DFT results

GGA-PBE predicts that Cs2CdCrCl6 (space group P42/mnm) has a total magnetic moment per atom of 0.40 μ_B/atom. r²SCAN gives WBe2C2 (space group P-3m1) a total magnetic moment per atom of 0.00 μ_B/atom. r²SCAN predicts that Cr3V2O8 (space group P1) has a total magnetic moment per atom of 0.00 μ_B/atom. r²SCAN+rVV10 predicts that MoTcBr7 (space group Amm2) has a total magnetic moment per atom of 0.00 μ_B/atom. r²SCANh predicts that KNaO (space group P-43m) has a total magnetic moment per atom of 0.00 μ_B/atom. r²SCAN gives YMnAl (space group Amm2) a total magnetic moment per atom of 0.33 μ_B/atom. r²SCAN+rVV10 predicts that Na2CdS2 (space group Pbcn) has a total magnetic moment per atom of 0.00 μ_B/atom. r²SCAN gives TaWC2 (space group R3m) a total magnetic moment per atom of 0.00 μ_B/atom. r²SCAN gives SrCuSb2 (space group P4/nmm) a total magnetic moment per atom of 0.00 μ_B/atom. GGA-PBE predicts that Gd5Mo2O12 (space group C2/m) has a total magnetic moment per atom of 0.00 μ_B/atom. r²SCAN predicts that Li4PbS3 (space group R-3m) has a total magnetic moment per atom of 0.00 μ_B/atom. r²SCAN predicts that CdAl2SeS3 (space group P1) has a total magnetic moment per atom of 0.00 μ_B/atom. r²SCAN+D4 gives As2Te (space group P2/c) a total magnetic moment per atom of 0.00 μ_B/atom. r²SCAN predicts that ZrRe4B4 (space group P42/n) has a total magnetic moment per atom of 0.00 μ_B/atom. r²SCAN+D4 gives PNH5Cl (space group Pmn2_1) a total magnetic moment per atom of 0.00 μ_B/atom. r²SCAN+rVV10 predicts that ThI3Br (space group P4_1) has a total magnetic moment per atom of 0.00 μ_B/atom.